First-principles data

HSE06 predicts that Li7PtO6 [No. 146] has a calculated band gap of 0.22 eV.